Calculated properties

Crystal  Space group  System  Functional  Result
orthorhombic Ge1 Sc1 Se3  Cmc21, #36  +1% biaxial strain in the (010) plane, other dimensions held  rev-vdW-DF2  density of states within about 0.2 eV of the Fermi level 0.281 states/eV per atom
tetragonal Ni8 Sn1  I4/mmm, #139  +3% biaxial strain in the (001) plane, other dimensions held  GGA-PBEsol  density of states within about 0.2 eV of the Fermi level 1.546 states/eV per atom; spin polarisation near the Fermi level -57.98 %; largest spin moment on one atom 0.430 μB; energy relative to the unstrained cell 26.34 meV/atom; mean in-plane stress, positive in tension 11.47 GPa
orthorhombic barium monosilicide  Imma, #74  on the lattice of BaAl  N12  density of states within about 0.2 eV of the Fermi level 0.377 states/eV per atom; mean Fermi velocity 4.430 10⁵ m/s
trigonal As2 La1 Zn2  P-3m1, #164  -  HSE12  density of states within about 0.2 eV of the Fermi level 0.291 states/eV per atom
La2NiZn  Amm2  +3% biaxial strain in the (001) plane  HISS  density of states within about 0.2 eV of the Fermi level 0.697 states/eV per atom; mean Fermi velocity 2.713 10⁵ m/s; energy relative to the unstrained cell 8.504 meV/atom; mean in-plane stress, positive in tension 1.648 GPa
rhombohedral O2 Pd1 Ru1  R-3m, #166  -  r2SCAN+rVV10  density of states within about 0.2 eV of the Fermi level 0.757 states/eV per atom; mean Fermi velocity 3.105 10⁵ m/s
WC-type niobium mononitride  -  +4.5% shear strain between [11-20] and [1-100]  GGA-PBEsol  density of states within about 0.2 eV of the Fermi level 0.108 states/eV per atom; resistivity times mean free path, ρλ (mean over directions) 51.62 10⁻¹⁶ Ω m²; energy relative to the unstrained cell 12.79 meV/atom; shear stress 8.773 GPa
WV2TaC4  R3m  -  HSE  density of states within about 0.2 eV of the Fermi level 0.281 states/eV per atom
tetragonal Cu4 Fe1 S4  I-42m, #121  at 1.5 GPa  GGA-PBEsol  density of states within about 0.2 eV of the Fermi level 0.341 states/eV per atom; spin polarisation near the Fermi level 83.86 %; largest spin moment on one atom 2.876 μB
trigonal Ni1 Ru2  P-3m1, #164  +1.6% biaxial strain in the (0001) plane  TM  density of states within about 0.2 eV of the Fermi level 1.456 states/eV per atom; mean Fermi velocity 3.488 10⁵ m/s; mean in-plane stress, positive in tension 9.519 GPa
orthorhombic Mo2 Si6 V1  C222, #21  on the lattice of Ti2VSi6  r²SCAN  density of states within about 0.2 eV of the Fermi level 0.301 states/eV per atom
trigonal Cu2 Ni1  P-3m1, #164  -  HSE  density of states within about 0.2 eV of the Fermi level 0.403 states/eV per atom; mean Fermi velocity 7.007 10⁵ m/s